DFT results

Formula & System & Functional & Remark & log10 k$_{f}$(200 °C) in s⁻¹ & log10 k$_{f}$(300 °C) in s⁻¹ & log10 k$_{f}$(400 °C) in s⁻¹ \\
\hline
the reaction H2O2* → OOH* + H* on Ir(111) precovered with 1.9 hfac per nm² & 1.61 nm² cell, hfac: hexafluoroacetylacetonate & harmonic transition-state theory on rev-vdW-DF2 & this method missed its lab check on clean surfaces' barriers; an adsorbed state may be short-lived; the barrier may be far too high, as the path may not begin at the reactant's lowest pose; only an estimate, as no saddle converged; may be too fast, as any rise to the separated fragments isn't counted; a reactant or product has no intact minimum; further bonds break past the saddle & 7.6 & 8.6 & 9.2 \\